DFT results

Task: estimate the HSE06 ΔSCF on r2SCAN+rVV10 geometries result for an N atom (in C8H20N2OTa; bonded to C and Ta, and to Hf of the surface) of the adsorbed product of the step O-Ta(NtBu)(NEt2)2* + H2O → O-Ta(NtBu)(NEt2)(OH)* + HNEt2 (earlier: Ta(NtBu)(NEt2)3 binds at O-H and loses NEt2 as HNEt2) on monoclinic HfO<sub>2</sub>(-111) hydroxylated to 2.3 bridged and 2.3 terminal OH groups/nm² (adsorbed at an areal density of 0.76/nm²) (remark: its lab check passed, but had no case like this; the product may have lower forms).
Answer: E<sub>B</sub>(N 1s) (adsorbate-free surface E<sub>vac</sub> = 0, calibrated to one experimental line) 401.59 eV

Q: What does PBEsol ΔSCF on r2SCAN+rVV10 geometries give for an N atom (in C4H11N2Sb; bonded to 2 C and Sb) of the adsorbed product of the step O-Sb(NMe2)2* + H → O-Sb(NMe2)(NMeCH2)* + H2 (earlier: Sb(NMe2)3 binds at O-H and loses NMe2 as HNMe2) on low-cristobalite SiO<sub>2</sub> (101) facet terminated by single silanols at 4.9/nm² (adsorbed at an areal density of 0.61/nm²) (remark: its lab check passed, but had no case like this; the product may have lower forms; less sure, as electrons probably drifted into a level that the hole pulls down)?
A: The E<sub>B</sub>(N 1s) (adsorbate-free surface E<sub>vac</sub> = 0, calibrated to one experimental line) is 404.90 eV.